| crystal | case | theory | remark | result |
|---|---|---|---|---|
| Ni(cyclo[CCHCHCHCH])(NO) adsorbed on Ni/Si-terminated NiSi(010) (axes b < a < c) | - | optB88-vdW//rev-vdW-DF2 | the same calculation in rev-vdW-DF2 missed its lab check; an adsorbate's ring lies on the surface, and has nearly left its metal | formation energy (against Ni(s), CH4(g), NH3(g), H2O(g) and H2(g)) 6.57 eV |
| CO-precovered Ru(0001) (9.8 CO per nm²) with adsorbed CH2CH2I | 1.02 nm² of surface per periodic cell | RPBE//rev-vdW-DF2 | the same calculation in rev-vdW-DF2 missed its lab check on clean surfaces; an adsorbed state may be short-lived | formation energy (against CH4(g), HI(g) and H2(g)) 3.45 eV |
| OCHC(C)CHO* on Ir(100) | - | rev-vdW-DF2 | this method missed its lab check | formation energy (against CH4(g), H2O(g) and H2(g)) 4.51 eV |
| CH3O* on Rh(100) | - | RPBE//rev-vdW-DF2 | the same calculation in rev-vdW-DF2 missed its lab check | formation energy (against CH4(g), H2O(g) and H2(g)) 1.45 eV |
| CH2NCH on Si-terminated IrSi(011) (cell axes b < a < c) pre-covered with 7.6 Si/nm² | 1.57 nm² of surface per periodic cell | optB88-vdW//rev-vdW-DF2 | the same calculation in rev-vdW-DF2 missed its lab check on clean surfaces | formation energy (against CH4(g), NH3(g) and H2(g)) 1.39 eV; change in adsorption energy from the clean surface (positive if weaker) -1.14 eV |
| O at an interstitial site in amorphous In-Ga-Zn oxide (In:Ga:Zn = 5:1:6 at. ratio) | at a site where it rests at charge 0 as a peroxide ion, with O bonded to In at 2.17 Å, Zn at 2.21 Å, In at 2.55 Å, and O bonded to In at 2.13 Å, In at 2.38 Å, In at 2.41 Å, Fermi level at the conduction band minimum, against ½O2 | HISS | a learned potential made the glass; not checked against measurements, and a related check on crystals missed; one site in one model | formation energy (charge -2) -1.72 eV |
| CH2C(C)O on the (001) face of Al/Cu-terminated η2-CuAl in the b < c < a setting | - | optB88-vdW//rev-vdW-DF2 | the same calculation in rev-vdW-DF2 missed its lab check | formation energy (against CH4(g), H2O(g) and H2(g)) 2.71 eV |
| AlH(CH3) adsorbed on (110)-oriented, Al/Rh-terminated RhAl after prior adsorption of 7.9 CH3 per nm² | 1.01 nm² of surface per periodic cell | r2SCAN+rVV10//rev-vdW-DF2 | the same calculation in rev-vdW-DF2 missed its lab check on clean surfaces; the surface itself rearranges; the layer rearranges into a higher form than its reference, and a lower one may exist | formation energy (against Al(s) and CH4(g)) -0.32 eV |
| Si on Hf's site near the interface of HfO2/SiO2 on Si(001) | 1.9 Å into the amorphous HfO2 from interface 3, the second interface of SiO2 with HfO2, at a site bonded to 6 O, Fermi level at the VBM of Si, against Si and hcp Hf | r²SCAN | one site in one model; not checked against measurements | formation energy (charge 0) 2.93 eV |
| Ni(PF3)3 adsorbed on Al-terminated Ni2Al3(10-11) | - | r2SCAN+rVV10//rev-vdW-DF2 | the same calculation in rev-vdW-DF2 missed its lab check; some starts fell apart, so it may be short-lived | formation energy (against Ni(s), HF(g), PH3(g) and H2(g)) -7.79 eV |
| SiH2Cl on Si-terminated CoSi2(111) with a preadsorbed PF3 density of 1.8 × 10¹⁴ cm⁻² | 1.12 nm² of surface per periodic cell | rev-vdW-DF2 | this method missed its lab check on clean surfaces | formation energy (against SiH4(g), HCl(g) and H2(g)) -1.70 eV; change in adsorption energy from the clean surface (positive if weaker) 0.05 eV |
| atomic Si adsorbed on Si-terminated tetragonal WSi2(112) precovered with 12.1 O per nm² | 1.24 nm² cell | rev-vdW-DF2 | this method missed its lab check on clean surfaces; the surface itself rearranges; the layer rearranges into a higher form than its reference, and a lower one may exist; may include a further rebuilding of the surface | formation energy (against SiH4(g) and H2(g)) 0.32 eV; change in adsorption energy from the clean surface (positive if weaker) 0.48 eV |
| interstitial C near the interface of SiO2 on the polar faces of 4H-SiC (model 3) | 1.5 Å into the 4H-SiC from interface 1, the Si face, (0001), of 4H-SiC against SiO2, bonded to 2 C + 1 Si at charge +2, bonded to 1 C + 3 Si at charge -2, Fermi level at the VBM of 4H-SiC, against graphite | HISS | one site in one model; not checked against measurements | formation energy (charge +2) 2.65 eV; formation energy (charge 0) 4.52 eV |
| Sc(CH3NCH2) adsorbed on the (010) surface of ScSi with mixed Sc/Si termination (lattice parameters c < a < b) | - | RPBE//rev-vdW-DF2 | the same calculation in rev-vdW-DF2 missed its lab check | formation energy (against Sc(s), CH4(g), NH3(g) and H2(g)) 2.21 eV |
| oxygen interstitial (O_i) in the vicinity of the Al2O3–4H-SiC(0001) interface | 0.4 Å into the amorphous Al2O3 from interface 2, the C face, (000-1), of 4H-SiC against Al2O3, bonded to 3 Si at charge +2, bonded to 2 Al + 1 C at charge -2, Fermi level at the VBM of 4H-SiC, against O2 molecules | HSE06 | one site in one model; includes a wider rearrangement of the stack; the defect moves or rebonds away from this site; its depth differs with its charge; not checked against measurements | formation energy (charge +2) -4.74 eV; formation energy (charge +1) -2.71 eV |
| Al(CH3CH(CH2)CH3)(dmap) adsorbed on Al/Cu-terminated θ-CuAl2(101) | dmap: 1-dimethylamino-2-propoxide | RPBE//rev-vdW-DF2 | the same calculation in rev-vdW-DF2 missed its lab check | formation energy (against Al(s), CH4(g), H2O(g), NH3(g) and H2(g)) 7.42 eV |